Computed values

At the r2SCAN level, a Zn atom (bonded to 5 O; 2.29 Å from the defect) at an O vacancy holding one H (charge -1; as H on metal; the missing O was bonded to 1 In and 2 Ga; nearest metals Ga at 1.7 Å, Ga at 1.8 Å, In at 2.4 Å, Zn at 2.8 Å and Zn at 3.2 Å) in amorphous InGaZnO4 (remark: not checked against measurements; a learned potential made the glass; metals trap two of the electrons, and in HSE06 such forms are almost never as stable as charge +1; without the cell's charged background, about 0.2 eV higher per unit of positive charge; with the core hole its sign may differ) shows an initial-state Zn 1s binding-energy shift (relative to its element's mean in the defect-free film) of -0.22 eV and an initial-state Zn 1s binding-energy shift (relative to the same atom without the defect) of -0.06 eV.
According to DD-PBE0 on HSE06 geometries, mercury at the aluminum position in sapphire (aluminium oxide) (charge +2, spin 1/2, about C1 symmetry, nucleus: O with 3 Al at 1.87 to 2.04 Å and 1 Hg at 2.18 Å, with the most spin) has an isotropic ¹⁷O hyperfine coupling a of -45.7 MHz, an axial ¹⁷O hyperfine coupling b (A∥ = a + 2b) of -58.7 MHz, a quadrupole coupling eQVzz/h of ¹⁷O of -5.77 MHz and a net spin on the atom (in its Voronoi cell) of 0.338 electrons.
At the r2SCAN level, Pca2₁ HfO₂ with Al on 6.25% and Mo on 3.12% of the cation sites (σ = 0, Hf₂₉Al₂MoO₆₄ SQS (one configuration), monodomain, direction 1 = longest axis, direction 3 = +P defined from the fluorite structure) (remark: not checked against measurements) shows a piezoelectric constant d33,f of a clamped film (along c) of -7.49 pm/V.
According to RPBE//rev-vdW-DF2, COOH* on Rh(111) with C5H5 preadsorbed at 1.3 nm⁻² (supercell area of 1.57 nm²) (remark: the same calculation in rev-vdW-DF2 missed its lab check on clean surfaces) has a formation energy (against H2O(g), CH4(g) and H2(g)) of 2.00 eV.
According to harmonic transition-state theory on r2SCAN+rVV10//rev-vdW-DF2, the reaction H2O2* → OOH* + H* on Mo(110) precovered with 12.5 CO per nm² (1.12 nm² cell) (remark: the same calculation in rev-vdW-DF2 missed its lab check on clean surfaces' barriers; the barrier may be far too high, as the path may not begin at the reactant's lowest pose; any barrier to entering the layer is left out; only an estimate, as no saddle converged; may be too fast, as any rise to the separated fragments isn't counted; a reactant or product has no intact minimum) has a log10 of the reaction probability per collision from the gas (300 °C, if the layer doesn't block it) of -0.2.
At the r2SCAN level, Mn at the (21-31) twin boundary in hcp Ru (substituting for Ru 1.7 Å from the boundary plane, one solute atom per 0.93 nm²) (remark: this method missed its lab check) shows a segregation energy from a substitutional site in bulk Ru (negative if bound) of -0.23 eV.
At the LAK on r2SCAN geometries level, an O atom (bonded to 3 Ga at 1.79 to 1.92 Å) in amorphous Ga₂O₃ (melt-quench model no. 5, without defects) (remark: such values missed their lab check; a learned potential made the glass) shows a quadrupole coupling C_Q of ¹⁷O of 4.26 MHz.
According to HSE06, In on Hf's site next to a vacancy of O in monoclinic HfO2 (space group P21/c) (in its lowest form at each charge) (remark: not checked against measurements) has a change in formation energy at a hydrostatic volume change of -1.5% (charge +1, Fermi level at the valence band top) of 27 meV, a change in formation energy at a hydrostatic volume change of +1.5% (charge +1, Fermi level at the valence band top) of -42 meV, a change in formation energy at -2% biaxial strain in the (001) plane (charge +1, Fermi level at the valence band top) of -72 meV, a change in formation energy at +2% biaxial strain in the (001) plane (charge +1, Fermi level at the valence band top) of -57 meV, a change in formation energy at -1% strain under uniaxial stress along [100] (charge +1, Fermi level at the valence band top) of -11 meV and a change in formation energy at +1% strain under uniaxial stress along [100] (charge +1, Fermi level at the valence band top) of 5 meV.
According to RPBE//rev-vdW-DF2, Al(N(CH₃)₂)Br(ads) → AlBr(ads) + N(CH₃)₂(ads) on D0₂₃ ZrAl₃(110) (Al-terminated) has an activation barrier from the adsorbed reactant of 0.79 eV.
According to ωB97M-V//r2SCAN+rVV10, the reaction Al* + 3 F* + Hdmae(g) → AlF2(dmae)(g) + HF(g) (dmae = 2-dimethylaminoethoxide) at the added Al atom (originally bonded to 5 F) on α-AlF₃(011̄2) with one extra AlF₃ formula unit (1.92 nm² supercell) (remark: r2SCAN+rVV10 missed its lab check on which materials etch) has an overall reaction energy per atom removed of 2.42 eV.
At the r2SCAN+rVV10 level, the band of the bend of OH bonded to Hf and Zr (mixed with the bend of OH bonded to Zr; the 3rd highest in wavenumber of 3 such; one mode per cell) at the reacting site after the step O-HfCl3* + H2O → O-HfCl2(OH)* + HCl (earlier: HfCl4 binds at O-H and loses Cl as HCl) on hydroxylated m-ZrO₂(1̄11) with 4.5 bridging OH/nm² (1.3 nm² surface cell) (remark: such values missed their lab check in r2SCAN+rVV10; the product may have lower forms) shows a harmonic wavenumber of 648 cm-1 and a harmonic wavenumber with D in place of H of 497 cm-1.
According to optB86b-vdW on r2SCAN geometries, Y on W's site in W2C (space group P-31m) (remark: not checked against measurements) has a solution energy (against bulk Y and bulk W) of 0.09 eV.